MoGaO4 [I4_1md] was studied in r2SCAN+U, where its net spin moment equals 0.00 μB per atom.
Zn2Ag2O5 [P2_1/c] was studied in DFT-r2SCAN, where its theoretical band-gap energy equals 0.65 eV.
CuLiTe [P4/nmm] was studied in DFT-HSE06, where its theoretical minimum direct band gap equals 2.30 eV and its theoretical band gap with SOC equals 1.79 eV.
Within r2SCAN+rVV10, As2TeS2 [P21/c] is found to have a density of 4.26 g cm⁻³, a formation energy with respect to competing phases of 44 meV/atom and a cohesive energy of 3.04 eV per atom.
Within r2SCAN+rVV10, Hg2OS [R3m] is found to have a net spin moment of 0.00 μB per atom.
Within r2SCAN+rVV10, IrScSbTe5 [P1] is found to have a theoretical band-gap energy of 0.21 eV.
Within DFT-r2SCAN, CaMg5Bi3 [C2/c] is found to have a density of 5.12 g cm⁻³, a formation energy with respect to competing phases of 46 meV/atom, a cohesive energy of 2.38 eV per atom and a density of states at the Fermi energy of 0.15 per eV per atom.
Within DFT-r2SCAN, IrMg3O5 [C2/m] is found to have a maximum atomic magnetic moment μ_max of 0.51 μ_B, a μ_0M of 0.00 T and an energy change from FM to the most stable non-FM ordering of -6 meV per magnetic atom.
Within SCAN, GaLaCaP [Cmcm] is found to have an atomic volume of 26.9 Å³ per atom.
Within r2SCAN+U, MoFeCsO5 [Pnma] is found to have a maximum atomic magnetic moment μ_max of 3.65 μ_B, a μ_0M of 0.00 T and an energy change from FM to the most stable non-FM ordering of -244 meV per magnetic atom.
Within r2SCAN+rVV10, a (105)-oriented Cu2BaTe2 surface [I4/mmm] is found to have a surface energy of 0.48 J/m2.
Within r2SCAN+rVV10, Pb2S [P-3] is found to have a formation enthalpy of -0.38 eV per atom.